When Cu substituting for one Al atom at a depth of 2.3 Å in Al-terminated θ-CuAl2(001) is calculated with rev-vdW-DF2, the height of Cu above the clean surface's top atoms is -2.44 Å, the displacement of Cu from the lattice site is 0.20 Å, the distance from Cu to the nearest Al is 2.53 Å, the distance from Cu to the nearest Cu is 2.58 Å, the Bader charge of Cu is -0.52 e and the largest displacement of a host atom is 0.29 Å. When Cu in place of one Ni atom 0.7 Å below the Si-terminated NiSi2(111) surface is calculated with rev-vdW-DF2, the height of Cu above the clean surface's top atoms is -0.55 Å, the displacement of Cu from the lattice site is 0.17 Å, the distance from Cu to the nearest Si is 2.38 Å, the Bader charge of Cu is -0.48 e and the largest displacement of a host atom is 0.12 Å. When substitutional Cu at a top-layer Si site of the Si-terminated NbSi2(10-12) surface is calculated with rev-vdW-DF2 (remark: metastable, as the impurity lies lower away from the site), the height of Cu above the clean surface's top atoms is 0.07 Å, the displacement of Cu from the lattice site is 0.15 Å, the distance from Cu to the nearest Si is 2.55 Å, the distance from Cu to the nearest Nb is 2.64 Å, the Bader charge of Cu is -0.31 e and the largest displacement of a host atom is 0.09 Å. We ran rev-vdW-DF2 on Cu in place of one Si atom in the top plane of the Co/Si-terminated CoSi(100) surface and found that its height of Cu above the clean surface's top atoms is 0.08 Å, its displacement of Cu from the lattice site is 0.13 Å, its distance from Cu to the nearest Co is 2.45 Å, its distance from Cu to the nearest Si is 2.54 Å, its Bader charge of Cu is -0.02 e and its largest displacement of a host atom is 0.12 Å. When one Cu atom filling a monovacancy 1.5 Å beneath the W(100) surface is calculated with rev-vdW-DF2, the height of Cu above the clean surface's top atoms is -1.59 Å, the displacement of Cu from the lattice site is 0.19 Å, the distance from Cu to the nearest W is 2.58 Å, the Bader charge of Cu is -0.28 e and the largest displacement of a host atom is 0.12 Å.